Computed values

aminated monoclinic HfO2(001) with bridging NH2 at 3.8 per nm² and bridging OH at 3.8 per nm², etch step *Hf + *NH2 + HBr(g) → *Hf-Br + NH3(g) (HBr turning NH2 into NH3), 1.06 nm² cell; RPBE//r²SCAN+rVV10 (remark: not checked against measurements; a better way to the gas may need less; the surface is metastable, as it has a lower form); energy to desorb the gaseous product: 0.26 eV
dimer-reconstructed Si(100)-(2×1) surface with each dimer atom capped by one H, etch step (*Si)SiH3 + *Si-H → *Si-*Si + SiH4(g), where the two that stay were already bonded before the step (SiH4 leaving, with a neighbour's H; once the site has reacted with 2 H2), 1.18 nm² cell; HSE06-D3(BJ)//r²SCAN+rVV10 with a ωB97M-V cluster correction (remark: r2SCAN+rVV10 missed its lab check on desorption; a better way to the gas may need less); energy to desorb the gaseous product: 0.19 eV